[rev-vdW-DF2//r2SCAN+rVV10] clean tungsten (110) surface, reaction RuCp2 → C10H9Ru* + H* (by C-H scission; RuCp2 = bis(cyclopentadienyl)ruthenium), lateral cell area: 1.13 nm² (remark: r2SCAN+rVV10 missed its lab check on barriers; crowded by its periodic images; the adsorbed molecule has a nearly broken bond): activation barrier relative to the adsorbed state = 0.08 eV
[r2SCAN+rVV10] amorphous Si3N4, surface groups: 4.3 NH2/nm² + 4.3 NH/nm², reaction N-H* + benzaldehyde → N-(benzaldehyde·H)*, lateral cell area: 1.16 nm² (remark: this method missed its lab check on barriers; its edge-sharing tetrahedra may be unusually reactive; one patch of a glass that a learned potential made; the slab has a lower form): activation barrier relative to the adsorbed state = 1.04 eV, apparent barrier (transition state vs. separated reactants) = 0.20 eV
[r2SCAN+rVV10] monoclinic HfO2(-111) ALD starting surface with 2.3 terminal hydroxyls and 2.3 bridging hydroxyls (OH) per nm², reaction O-H* + O-Hf(MeCp)2(OMe)* → (O)2Hf(MeCp)2* + MeOH (later ligand exchange; following O-H* + Hf(MeCp)2Me(OMe) → O-Hf(MeCp)2(OMe)* + CH4; the grafted Hf is bonded to one O of the surface), 1.31 nm² slab cell (remark: this method missed its lab check on barriers; other bonds change too): Ea = 1.36 eV, backward barrier from the adsorbed products = 0.00 eV, overall kinetic barrier for reaction and desorption (largest cumulative climb between any state and a later one) = 1.99 eV
[optB88-vdW//r2SCAN+rVV10] H-passivated Si(100)-2×1 with each dimer atom bonded to one H, reaction Si-H* + HfCp(OMe)3 → Si-OMe* + HfH(C5H5)(OMe)2 (HfCp(OMe)3 = (cyclopentadienyl)trimethoxohafnium), lateral cell area: 1.18 nm² (remark: r2SCAN+rVV10 missed its lab check on barriers; the saddle covers only part of the step): activation barrier relative to the adsorbed state = 0.66 eV, apparent barrier (transition state vs. separated reactants) = -0.06 eV
[RPBE//r2SCAN+rVV10] otherwise clean Si(001)-2×1, with one Ge atom in the nearest like top site that isn't bonded to the site, reaction SiH2Cl* → SiHCl* + H* (decomposition of an adsorbed fragment; the group's H moves to a surface Si atom that is three or more bonds from its site, and its Si atom bonds to a surface Ge atom that is two bonds from its site) at the two atoms of one dimer (Si-SiH2Cl and Si-Cl), 2.36 nm² cell (remark: r2SCAN+rVV10 missed its lab check on barriers; a bare dimer is flat rather than buckled in some state; a spin crossing wasn't calculated; a structure isn't fully relaxed): Ea = 1.06 eV, reverse reaction barrier = 1.03 eV
[rev-vdW-DF2//r2SCAN+rVV10] amorphous SiO2 surface with a coverage of 4.1 OH/nm², etch step (*O)Si(OH)3 + H2O(g) → *OH + Si(OH)4(g) (H2O breaking the last Si-O back bond, with a neighbouring group of the surface as the proton's relay; once the site has reacted with 2 H2O), at the Si atom initially coordinated to four O atoms at 1.62, 1.63, 1.63 and 1.63 Å, breaking the 1.63 Å bond, 1.45 nm² supercell (remark: r2SCAN+rVV10 missed its lab check on barriers; one patch of a glass that a learned potential made; one site of one small amorphous model; the surface is metastable, as it has a lower form): Ea (from the adsorbed state) = 1.56 eV, E(TS) − E(separated reactants) = 0.86 eV, backward barrier from the surface-bound products = 1.03 eV
[r2SCAN+rVV10] bare TiN(100) surface, reaction Ru(EtCp)2 → C14H17Ru* + H* (by C-H scission, on the surface's metal atoms; Ru(EtCp)2 = bis(ethylcyclopentadienyl)ruthenium) at a full inhibitor layer of trimethoxy(propyl)silane (bound by Si(nPr)(OMe)3 → SiC5H13O2* + CH3O*; 1.7 per nm²), lateral cell area: 1.78 nm² (remark: not checked against measurements; from a constrained structure, not a true saddle; its electronic state is in doubt; other bonds change too): activation barrier relative to the adsorbed state = 2.15 eV
[rev-vdW-DF2//r2SCAN+rVV10] amorphous Al2O3 with 7.2 OH per nm², reaction C3H9OSi* + H2O → C3H10OSi + OH* at a full inhibitor layer of (dimethylamino)trimethylsilane (bound by SiMe3(NMe2) + H* → SiC3H9* + C2H7N; 2.7 per nm²), 1.11 nm² cell (remark: r2SCAN+rVV10 missed its lab check on layers' densities and losses; a higher saddle may lie on the way; one patch of a glass that a learned potential made; other bonds change too; the slab has a lower form): activation barrier relative to the adsorbed state = 1.21 eV, apparent barrier (transition state vs. separated reactants) = 0.47 eV
[optB88-vdW//r2SCAN+rVV10] amorphous Si2N2O with 1.7 NH2, 3.4 OH and 3.4 NH per nm², reaction N-H* + SiMe3(NMe2) → N-SiMe3* + HNMe2 (SiMe3(NMe2) = (dimethylamino)trimethylsilane), 1.18 nm² cell (remark: r2SCAN+rVV10 missed its lab check on barriers; its edge-sharing tetrahedra may be unusually reactive; one patch of a glass that a learned potential made; the slab has a lower form): activation barrier relative to the adsorbed state = 1.16 eV, apparent barrier (transition state vs. separated reactants) = 0.22 eV
[HSE06-D3(BJ)//r2SCAN+rVV10] clean Ge(001)-2×1, reaction NH3(g) → NH2* + H* (dissociative adsorption) at the two atoms of one dimer (bare Ge and bare Ge), 2.56 nm² cell (remark: r2SCAN+rVV10 missed its lab check on barriers): Ea from the adsorbed state = 1.44 eV, apparent activation energy (TS relative to the separated reactants) = 0.28 eV, reverse reaction barrier = 1.19 eV
[r2SCAN+rVV10] otherwise H-covered 4H-SiC(000-1) with bilayer steps, reaction H2(g) + Cl* → H* + HCl(g) (exchange with a surface group; the two bonds swap partners) at a surface Si atom at a step's edge, a neighbouring Si bears H, 2.62 nm² cell (remark: not checked against measurements): Ea from the adsorbed state = 2.53 eV, apparent activation energy (TS relative to the separated reactants) = 2.49 eV, backward barrier from the adsorbed products = 1.75 eV
[ωB97M-V//r2SCAN+rVV10] fluorinated wurtzite ZnO(10-10) with 11.9 F/nm², ligand transfer F* + HBr → Br* + HF, which hands Br to a top Zn atom (originally bonded to 4 F and 1 O), lateral cell area of 1.34 nm² (remark: r2SCAN+rVV10 missed its lab check on barriers; a higher saddle may lie on the way; the saddle covers only a later part of the step; the surface is metastable, as it has a lower form): Ea from the adsorbed state = 0.06 eV, energy of the transition state relative to the isolated reactants = -0.30 eV, overall barrier height with desorption, max(Ej − Ei) for state j after state i = 0.26 eV